First-principles data

formula & symmetry & system & theory & remark & formation energy (E$_F$ = E$_g$/2) [eV] \\
\hline
α-YSF & P4/nmm & Y vacancy, in the growth that favours it most & r²SCAN with HSE06 band edges & further charges may be stable & 2.80 \\
bixbyite In2O3 & Ia-3 & Ga on In's site, site 8a at 0 0 0, in the growth that favours it most & r²SCAN with HSE06 band edges & further charges may be stable & 0.38 \\
SrWON$_2$ & P1 & V$_{\mathrm{N}}$, Wyckoff 1a, (x, y, z) = (0.26, 0.71, 0.74), μ$_i$ fixed by the compound's decomposition products & r²SCAN with HSE06 band edges & further charges may be stable & -0.12 \\
brannerite-type CdV2O6 & C2/m & Cd on V's site, in the growth that favours it most & r²SCAN with HSE06 band edges & - & 5.05 \\
Rb$_2$Zn$_2$AsP & P-6m2 & V$_{\mathrm{Zn}}$, 1f position, fractional coordinates 2/3, 1/3, 0.5, growth conditions that best promote this defect & r²SCAN+rVV10 with HSE06 band edges & further charges may be stable & 1.35 \\
wurtz-stannite Li$_2$CdSnS$_4$ & - & N$_{\mathrm{S}}$, 2a site (0, 0.68, 0.63), most favorable growth conditions for the defect & r²SCAN with HSE06 band edges & - & 3.32 \\
Ca$_4$GeP$_4$ & P4$_2$/nmc & C$_{\mathrm{P}}$, defect formation energy minimized over growth conditions & r²SCAN with HSE06 band edges & further charges may be stable & 3.08 \\
PbTi3O7 & P21/m & Cl on O's site, site 2e at 0.83 0.25 0.94, in the growth that favours it most & r²SCAN with HSE06 band edges & further charges may be stable & 1.15 \\
Er2HfS5 & Pnma & Al on Hf's site, in the growth that favours it most & r²SCAN with HSE06 band edges & further charges may be stable & 0.77 \\
PtSnSe & Pca2$_1$ & P$_{\mathrm{Se}}$, defect formation energy minimized over growth conditions & r²SCAN with HSE06 band edges & - & 0.88 \\
Rb4ThMo4O16 & C2/c & interstitial H, in the growth that favours it most & r²SCAN with HSE06 band edges & - & 0.19 \\
BaCaMgSbP & Cmc2$_1$ & La$_{\mathrm{Ca}}$, defect formation energy minimized over growth conditions & r²SCAN+rVV10 with HSE06 band edges & - & 0.05 \\
perovskite CaZrS$_3$ & Pnma & La$_{\mathrm{Ca}}$, defect formation energy minimized over growth conditions & r²SCAN with HSE06 band edges & - & -0.88 \\
BiRuSe & P2$_1$/c & V$_{\mathrm{Ru}}$, defect formation energy minimized over growth conditions & r²SCAN with HSE06 band edges & further charges may be stable & 1.68 \\
BaLaAuSeS$_2$ & Cmcm & Zr$_{\mathrm{La}}$, defect formation energy minimized over growth conditions & r²SCAN+rVV10 with HSE06 band edges & further charges may be stable & 1.33 \\
ordered Mg$_{0.25}$Zn$_{0.75}$O & Pmn2$_1$ & V$_{\mathrm{Mg}}$, defect formation energy minimized over growth conditions & r²SCAN with HSE06 band edges & further charges may be stable & 3.70 \\
BiScTe$_3$ & R3m & Sc$_{\mathrm{Bi}}$, defect formation energy minimized over growth conditions & r²SCAN+rVV10 with HSE06 band edges & - & 0.21 \\
anti-Ruddlesden-Popper Ca$_4$Sb$_2$O & - & O$_{\mathrm{i}}$, defect formation energy minimized over growth conditions & r²SCAN+rVV10 with HSE06 band edges & further charges may be stable & 1.84 \\
Ag$_2$CdSiTeSe$_3$ & Cm & V$_{\mathrm{Ag}}$, defect formation energy minimized over growth conditions & r²SCAN+rVV10 with HSE06 band edges & - & -0.07 \\
TeSe & P1 & As on Se's site, site 1a at 0.73 0.77 0.84, in the growth that favours it most & r²SCAN+rVV10 with HSE06 band edges & further charges may be stable & 0.39 \\
Ca2Mg2GeSi & P4mm & B on Ge's site, in the growth that favours it most & r²SCAN with HSE06 band edges & - & 1.59 \\
Er$_3$CuSnS$_7$ & P6$_3$ & Sb$_{\mathrm{Sn}}$, defect formation energy minimized over growth conditions & r²SCAN with HSE06 band edges & - & 0.97 \\
kiddcreekite Cu$_6$SnWS$_8$ & - & S$_{\mathrm{i}}$, defect formation energy minimized over growth conditions & r²SCAN with HSE06 band edges & further charges may be stable & 1.92 \\
Cd8Te7Se & F-43m & F on Se's site, in the growth that favours it most & r²SCAN+rVV10 with HSE06 band edges & - & 1.24 \\